Calculated properties

## rhombohedral ordered AlP0.5Sb0.5 (R3m, No. 160), -2.4% biaxial strain parallel to (11-20)
DFT (LDA) results
frequency of the lowest Γ-point optical mode (negative values denote imaginary frequencies): 61.69 cm-1

## orthorhombic Ni3FeSi8 (Cmmm, No. 65)
PET-OMat-S (machine-learned potential) results
frequency of the lowest Γ-point optical mode (negative values denote imaginary frequencies): 72.15 cm-1